Calculated properties

Cr₃Pd₂ (C2/m, No. 12) / r²SCAN / (ρλ)_max (worst transport axis) 20.0 ×10⁻¹⁶ Ω m²
AgCaY (I4mm, No. 107) / r²SCAN / (ρλ)_max (worst transport axis) 26.7 ×10⁻¹⁶ Ω m²
BaSr₂Zn (P4mm, No. 99) / r²SCAN / (ρλ)_max (worst transport axis) 43.4 ×10⁻¹⁶ Ω m² / spin polarization P of the electric current -3 %
BaCu (Pnma) / r²SCAN / (ρλ)_max (worst transport axis) 53.3 ×10⁻¹⁶ Ω m²